Within r²SCAN+SOC, V(Sc)× (8-fold site) in rhombohedral Sc4AgZnGa2 (space group #166) (32-atom supercell, elemental reference states) (remark: doubtful: it includes the strain energy of another functional's geometry) is found to have a ΔE_f of 2.00 eV.

Within SevenNet-0 (machine-learned potential), a neutral B interstitial in YSc2GaN (space group P4/mmm) (30-atom cell, from the pure elements) is found to have a ΔE_f of -0.02 eV.

V(Ni)× in cubic MgYNiCu (space group #216) (32-atom supercell, elemental reference states) was studied in r²SCAN, where its ΔE_f equals 0.36 eV.

Within optPBE-vdW, V(Mo)× in tetragonal MoPd2 (space group #139) (27-atom supercell, Pd-rich conditions) (remark: doubtful: it includes the strain energy of another functional's geometry) is found to have a ΔE_f of 1.21 eV.

V(Ni)× (site 3 of 5) in tetragonal VNi14Ga (space group #123) (32-atom supercell, elemental reference states) was studied in r²SCAN (remark: doubtful), where its ΔE_f equals 1.79 eV.

Within GGA-PBEsol, Zr(Sn)× in cubic Zr6RhSn (space group #200) (32-atom supercell, elemental reference states) is found to have a ΔE_f of 2.03 eV.

Within OFR2, V(Sn)× in cubic LaAg4Sn (space group #216) (24-atom supercell, elemental reference states) (remark: doubtful: it includes the strain energy of another functional's geometry) is found to have a ΔE_f of 0.53 eV.

H(i)× in monoclinic Cd5ZnS5Te (space group #8) (36-atom supercell, elemental reference states) was studied in HSE06 (remark: doubtful: it includes the strain energy of another functional's geometry), where its ΔE_f equals 2.14 eV.

Within TM, Ga(Ir)× in tetragonal IrZnGa4 (space group #140) (24-atom supercell, elemental reference states) (remark: doubtful: it includes the strain energy of another functional's geometry) is found to have a ΔE_f of 1.41 eV.

V(Te)× (site 1 of 2) in monoclinic ordered MoS0.5Se0.5Te (space group #6) (36-atom supercell, elemental reference states) was studied in rVV10, where its ΔE_f equals 2.22 eV.

Within PET-MAD-S 1.6 (machine-learned potential), V(P)× in orthorhombic CsNa2P (space group #59) (32-atom supercell, elemental reference states) is found to have a ΔE_f of 2.67 eV.

Sn(Rh)× (site 3 of 3) in orthorhombic Rh4Sn5 (space group #69) (36-atom supercell, Rh-rich conditions) was studied in HSE06 (remark: doubtful: it includes the strain energy of another functional's geometry), where its ΔE_f equals 3.30 eV.